{"formula": "surface reaction Mo(OH)F4* + H* ⟶ MoF4* + H2O* on the Mo(110) slab", "xc": "r2SCAN+rVV10//rev-vdW-DF2", "remark": "this method puts whole depositions too far uphill", "reaction energy for separately adsorbed reactants and products [eV]": 1.02}
{"formula": "aqueous-phase reaction C5H9NO2 = C5H8NO2⁻ + H⁺", "case": "ligand, in any protonation state: L-prolinate", "xc": "r2SCAN-D4/SMD//B3LYP-D4 with 12 explicit outer waters", "remark": "the method's mean absolute error on like measurements is 2.0 log units", "pK_a at 25 °C": 8.3}
{"formula": "NbP", "sg": "I4_1md, no. 109", "xc": "PBEsol on rescaled r2SCAN geometries", "remark": "not checked against measurements", "bulk ballistic G/A along [11-1] (T = 300 K) [×10¹⁵ S/m²]": 0.0384}
{"formula": "bare W(110)", "case": "reaction AlMe2(OiPr) → AlC4H10O* + CH3* (AlMe2(OiPr) = isopropoxodimethylaluminium) at a full inhibitor layer of bis(dimethylamino)dimethylsilane (bound by SiMe2(NMe2)2 → SiC4H12N* + C2H6N*; 1.3 per nm²), 1.48 nm² cell, gas at 10 Pa", "xc": "transition-state theory on r2SCAN+rVV10", "remark": "not checked against measurements; from a constrained structure, not a true saddle; the top may be a constrained point on the way into the layer; with estimated vibrations", "Arrhenius Ea of the reaction from the adsorbed state at 250 °C [eV]": 0.64, "log10(ν / s⁻¹) of the reaction out of the adsorbed state at 250 °C": 10.7, "log10 of the rate constant from the adsorbed state in s⁻¹ at 250 °C": 4.6, "log10 kr (reverse reaction, kr in s⁻¹) at 250 °C": 0.5, "log10 of the one-way (forward) rate per site in s⁻¹ at 250 °C, with no reverse reaction": -3.6}
{"formula": "gas-phase reaction Hf(CF3)(OMe)3 → Hf(OMe)3 + CF3", "xc": "a collision-limit estimate on PBE0-D3(BJ)", "remark": "not checked against measurements", "upper-limit estimate of log10(k∞ / s⁻¹) at T = 200 °C": -13.7, "upper-limit estimate of log10(k∞ / s⁻¹) at T = 300 °C": -7.7, "upper-limit estimate of log10(k∞ / s⁻¹) at T = 400 °C": -3.4}
{"formula": "gas-phase dissociation ZnMe(OSiMe3)⁺ → ZnMe + OSiMe3⁺ (rearranged)", "xc": "ωB97M-V//ωB97X-D3(BJ)", "remark": "not checked against measurements", "E_diss at 0 K [eV]": 1.80}
{"formula": "L12 PdCu3", "sg": "Pm-3m", "case": "r2SCAN structure", "xc": "PBEsol", "ρ₀ × λ, isotropic constant electron mean free path [×10⁻¹⁶ Ω m²]": 8.13}
{"formula": "interstitial N in a stack of amorphous Al2O3 between TiN(001) electrodes with 5.2 more O per nm²", "case": "1.0 Å from the electrode's outer plane at interface 1, 8.6×10¹³ per cm²", "xc": "LAK", "remark": "one site in one model; includes another atom's leaving its site", "Bader electron transfer from the defect to the electrode": -1.36, "Bader charge on N [e]": -1.01}
{"formula": "amorphous Si3N4 with 4.3×10¹⁴ cm⁻² NH2 and 4.3×10¹⁴ cm⁻² NH", "case": "reaction N-H* + HfCl4 → N-HfCl3* + HCl at a full inhibitor layer of butyltrihydroxysilane (bound by Si(nBu)(OH)3 + NH2* → SiC4H11O3* + NH3; 3.4 per nm²), supercell area of 1.16 nm²", "xc": "HSE06-D3(BJ)//r2SCAN+rVV10", "remark": "not checked against measurements; its edge-sharing tetrahedra may be unusually reactive; one patch of a glass that a learned potential made; the separated products may be too high; the slab has a lower form", "overall reaction energy, separated reactants to separated products [eV]": 0.89}
{"formula": "the reaction CH3C(CH)(CH3)NH2* + O* → CH3C(C)(CH3)NH2* + OH* on Ru(0001)", "xc": "optB88-vdW//rev-vdW-DF2", "remark": "not checked against measurements", "reaction energy for separately adsorbed reactants and products [eV]": 0.19}
{"formula": "cubic In2O3", "case": "Mg-on-In substitution (MgIn), In site with C2 symmetry, charge state -1, free-carrier scattering neglected", "xc": "PBEsol (partly with r2SCAN force constants) + T-matrix and Boltzmann transport", "remark": "the same calculation in r2SCAN missed its lab check on dopants that give free carriers; the defect's scattering is probably a little low", "defect concentration at which κ_latt(300 K) is 10% below its defect-free value [cm⁻³]": 2.3e+20}
{"formula": "gaseous CF2ICF2I", "case": "name: tetrafluoro-1,2-diiodoethane", "xc": "ωB97M-V without VV10//ωB97X-D3(BJ)", "remark": "not checked against measurements", "isotropic static electronic polarizability [Å³]": 14.7}
{"formula": "AlBr3 adsorbed on Al-terminated γ-TiAl(110)", "xc": "optB88-vdW//rev-vdW-DF2", "remark": "the same calculation in rev-vdW-DF2 missed its lab check", "E_ads (negative if bound) [eV]": -2.10, "formation energy relative to Al(s), HBr(g) and H2(g) [eV]": -5.36}
{"formula": "gaseous SMe", "case": "name: methanethiyl radical", "xc": "ωB97M-V without VV10//ωB97X-D3(BJ)", "remark": "not checked against measurements", "isotropic static electronic polarizability [Å³]": 5.27}
{"formula": "gaseous ZrCl3(NEt2)", "case": "name: trichloro(diethylamido)zirconium", "xc": "ωB97M-V//ωB97X-D3(BJ)", "ΔE for cation relaxation from the neutral equilibrium structure [eV]": -0.67, "anion relaxation energy (E_relaxed − E_neutral geometry) [eV]": -0.63}
{"formula": "4H-SiC", "case": "Si-on-C antisite adjacent to the H interstitial (Si_C–H_i), 4H polytype, -1 charge state, C site with 4 Si neighbors at 1.89 Å", "xc": "r2SCAN", "remark": "such values missed their lab check; the frozen core may make Si's shifts 10 to 20% too large", "initial-state Si 2p core-level binding energy shift relative to the pristine crystal for an atom 0.3 Å from the defect center [eV]": -1.21, "initial-state Si 2p core-level binding energy shift relative to the pristine crystal for an atom 1.9 Å from the defect center [eV]": -3.45, "initial-state chemical shift of the Si 2p binding energy with respect to the defect-free host, averaged over 2 atoms located 3.0 Å from the center of the defect [eV]": -0.49, "initial-state Si 2p core-level binding energy shift relative to the pristine crystal for an atom 3.1 Å from the defect center [eV]": -0.38, "initial-state chemical shift of the Si 2p binding energy with respect to the defect-free host, averaged over 2 atoms located 3.3 Å from the center of the defect [eV]": -0.95, "initial-state Si 2p core-level binding energy shift relative to the pristine crystal for an atom 3.4 Å from the defect center [eV]": -0.89}
{"formula": "a-InGaZnO4 cooled at a rate of 3 × 10¹² K/s", "case": "O atom (bonded to 1 In, 1 Ga and 1 Zn; 3.83 Å from the defect) at interstitial H (charge +1; as a hydroxyl; nearest metals Zn at 2.5 Å, Zn at 2.6 Å, In at 2.7 Å, Zn at 2.9 Å and Zn at 3.0 Å)", "xc": "r2SCAN", "remark": "not checked against measurements; a learned potential made the glass; without the cell's charged background, about 0.2 eV higher per unit of positive charge; with the core hole its sign may differ", "initial-state O 1s core-level binding energy shift relative to the O average in the defect-free film [eV]": -0.38, "initial-state O 1s core-level binding energy shift relative to the same atom in the defect-free structure [eV]": 0.05}
{"formula": "interstitial chlorine impurity just beneath the (111) face of iridium", "case": "1.7 × 10¹⁴ Cl atoms/cm², most stable position in the 2.15–4.3 Å depth range", "xc": "BEEF-vdW on rescaled rev-vdW-DF2 geometries", "remark": "the same calculation in rev-vdW-DF2 missed its lab check on pure metals; a whole plane shifted sideways, so it may depend on the slab's size; metastable, as a structure with a displaced host atom lies over 1 eV lower", "solution energy E_sol of Cl relative to HCl(g) − ½ H2(g) (E_sol < 0 exothermic) [eV]": 8.09, "energy with respect to surface-adsorbed Cl [eV]": 8.78}
{"formula": "a single Zn adatom on bare α-quartz SiO2(0001), closed by siloxane bridges", "xc": "r2SCAN+rVV10", "remark": "this method missed its lab check on metal adatoms", "adsorption energy relative to the free atom (negative = bound) [eV]": -0.107}
{"formula": "α-BeO", "case": "Mo interstitial (Mo_i)", "xc": "HSE06", "remark": "a lower state may be missing; this method missed its lab check on levels", "PL FWHM (300 K, electron capture, initial charge +2) [eV]": 0.85}
{"formula": "ScAl3", "sg": "Pm-3m, no. 221", "case": "randomly located nitrogen interstitial defects (N_i), 12.0 defects per 100 lattice sites", "xc": "PBEsol", "typical N–N nearest-neighbor distance [Å]": 2.88, "typical nearest-neighbor distance from N to Sc [Å]": 2.17, "typical nearest-neighbor distance from N to Al [Å]": 1.99, "typical Sc–Sc nearest-neighbor distance [Å]": 3.98, "typical nearest-neighbor distance from Sc to Al [Å]": 2.83, "typical Al–Al nearest-neighbor distance [Å]": 2.85}
{"formula": "antipolar orthorhombic Pbca Hf0.5Zr0.5O2 with a magnesium cation fraction of 3.12% and a compensating oxygen-vacancy concentration of 1.56% of O sites", "case": "-1% biaxial strain relative to the polar phase's (001) plane, lowest-energy orientation for this phase, one Zr16Hf15MgO63 SQS cell", "xc": "LDA", "remark": "not checked against measurements", "energy relative to the polar orthorhombic Pca2_1 film [meV per formula unit]": -16.7}
{"formula": "amorphous HfO2 with 6.7 OH/nm²", "case": "inhibitor layer of tris(dimethylamino)(methyl)silane (bound by SiMe(NMe2)3 + H* → SiC5H15N2* + C2H7N), 1.19 nm² surface unit cell, packing density 0.8 molecules/nm²", "xc": "r2SCAN+rVV10", "remark": "one patch of a glass that a learned potential made; this layer may not form", "mean Si–O bond distance between adsorbate and surface [Å]": 1.60, "mean Q_Bader of a molecule's largest adsorbed fragment [e]": 0.89, "Δμz of the cell relative to the uninhibited surface, with z along the outward normal and positive meaning positive end outward [e Å]": 0.32}
{"formula": "CaSi", "sg": "Cmcm, no. 63", "case": "at stoichiometry", "xc": "RPBE + transition-state theory with r2SCAN vibrations", "remark": "the same calculation in r2SCAN missed its lab check on diffusion in compounds; a lower path may exist", "diffusion activation energy Q of Si along [100] for net transport, not tracer diffusion, at 300 °C [eV]": 2.82, "log10 of the mass-transport (non-tracer) diffusion coefficient of Si along the a axis in cm²/s at 100 °C": -38.4, "log10 of the mass-transport (non-tracer) diffusion coefficient of Si along the a axis in cm²/s at 300 °C": -25.1, "log10 of the mass-transport (non-tracer) diffusion coefficient of Si along the a axis in cm²/s at 400 °C": -21.4}
{"formula": "wurtzite polymorph of ZnO", "case": "(0001) thin film, in-plane biaxial strain +3%, homogeneous ferroelectric switching along the path through the planar h-BN-like configuration", "xc": "LDA", "Ps = ΔP/2 along the c axis [μC/cm²]": 75.0}
{"formula": "a shorted capacitor of polar (Pca21) Hf0.5Zr0.5O2 (001) between O-ended IrO2(100) electrodes", "case": "4 cation planes thick, ordered alloy, rutile IrO2 strained to fit the film, abrupt single-domain model, polarization counted from cubic fluorite", "xc": "r2SCAN+rVV10", "remark": "not checked against measurements", "minimum principal strain of the electrode matched to the film (tensile positive) [%]": -4.7, "maximum principal strain of the electrode matched to the film (tensile positive) [%]": -2.9}
{"formula": "formation of the FeOBr⁺/Br⁻ ion pair in electron collisions with free FeOBr2 molecules", "xc": "ωB97M-V//ωB97X-D3(BJ)", "remark": "not checked against measurements", "thermochemical reaction threshold ΔE(0 K) [eV]": 8.59}
{"formula": "substitutional B at a top-layer Si site of the Si-terminated NiSi2(111) surface", "xc": "rev-vdW-DF2", "Δz of B from the topmost clean-surface atoms (positive outward) [Å]": -0.57, "deviation of the boron atom from the regular lattice position [Å]": 0.57, "B–Ni NN distance [Å]": 2.16, "B–Si NN distance [Å]": 2.35, "q_Bader(B) [e]": -0.27, "Δr_max (host atoms) [Å]": 0.07}
{"formula": "monoclinic ZrO2", "case": "Ge-on-Zr substitution adjacent to the O self-interstitial (Ge_Zr–O_i), ground-state structure at each charge state q", "xc": "DD-r2SCAN", "remark": "not checked against measurements", "ε(0/-2) − Ev [eV]": 2.76, "pressure coefficient of ε(0/-2) − EV [meV/GPa]": -24, "∂(E_CBM − ε(0/-2))/∂P [meV/GPa]": 26}
{"formula": "one Cr atom on free-standing monolayer GaS with one S vacancy in the upper face", "xc": "r2SCAN+rVV10", "remark": "this method missed its lab check", "binding strength at the deepest site, measured from the isolated atom (positive if bound) [eV]": 2.90, "transition-state energy relative to the isolated atom, for passage through the sheet [eV]": 0.36, "formation energy at the most stable site, referenced to bulk Cr [eV]": 0.85, "energy change on moving one Cr atom from the bulk to the transition state for crossing the sheet [eV]": 4.11, "energy of the lowest-energy site referenced to the adatom on the pristine sheet [eV]": -2.07, "relative energy of the pass-through transition state (zero: adatom on pristine sheet) [eV]": 1.19}
{"formula": "gaseous RuF(CO)2⁺", "case": "singlet, cation of: dicarbonylfluororuthenium", "xc": "B2GP-PLYP-D3(BJ)//ωB97X-D3(BJ)", "remark": "a ground state's spin is unsure", "electronic energy of the triplet state with respect to the singlet state [eV]": 0.13}
{"formula": "Hf0.5Zr0.5O2 (Pbcn, SG 60) with manganese at 3.12% of cation sites, charge neutrality being kept by oxygen vacancies at 1.56% of oxygen sites", "case": "stress-free, Zr16Hf15MnO63 SQS supercell, one configuration", "xc": "r2SCAN+rVV10", "V/N_cation [Å³]": 36.48, "overall spin moment of the cell obtained from a parallel-spin initial guess [μ_B]": 5}